DFT results

Q: What does PW91 give for Ba2TiSiO6 in Fm-3m, no. 225 (remark: doubtful)?
A: The effective mass of electrons is 1.30 m0.

Q: What does DFT (PBE) give for Ru4Ge3C in R3 (+1.5% uniaxial strain along [0001], other dimensions held)?
A: The lowest zone-center optical phonon frequency (negative if imaginary) is 114.7 cm-1.

Q: What does WC give for CoPd in R-3m?
A: The electronic density of states near the Fermi level (within about 0.2 eV) is 1.102 states/eV per atom, the average vF is 3.522 10⁵ m/s, the spin polarization P close to the Fermi level is -74.44 % and the highest spin magnetic moment among all atomic sites is 1.927 μ_B.
Experiment gives CoPd (phase not stated) an ordered moment of 2 μB (for Co, neutron diffraction).

Q: What does DFT-LDA give for TeMoO6 in Pmm2 (at 3 GPa) (remark: doubtful)?
A: The electronic density of states near the Fermi level (within about 0.2 eV) is 0.153 states/eV per atom.